Computed values

Within HSE, C21H24O11 (P1, #1) is found to have a theoretical band gap of 4.45 eV.
Within r²SCAN, Ac2Ti2O7 (Cmc21, #36) is found to have a theoretical band gap of 3.28 eV.
Within r²SCAN, KNaNbF6 (C2/c, #15) is found to have a theoretical band gap of 0.80 eV.
Within HSE, Tl2AgNp3O12 (R-3m, #166) is found to have a theoretical band gap of 2.28 eV.
Within HSE, Fr2LiGdAt6 (Fm-3m) is found to have a theoretical band gap of 3.36 eV.
Within HSE, Rb2Li2SiO4 (P-1, #2) is found to have a theoretical band gap of 5.73 eV.
C14H16Cl2PtS2 (P-1, #2) was studied in HSE, where its theoretical band gap equals 3.92 eV.
Within HSE, SrMnIrAs2 (I-4m2, #119) is found to have a theoretical band gap of 0.00 eV.
Within r²SCAN, TiNb3Ir4 (P4/mmm, #123) is found to have a theoretical band gap of 0.00 eV.
Within HSE, MgSe2 (C2/m, #12) is found to have a theoretical band gap of 0.57 eV.
FrAgCl2 (Cmcm, #63) was studied in HSE, where its theoretical band gap equals 3.68 eV.
Measurements on SrSnO3 (orthorhombic perovskite, Pnma) find a band gap of 4.27 eV (indirect). SrSnO3 (Imma, #74) was studied in GW (G0W0 from r2SCAN), where its theoretical band gap equals 4.06 eV.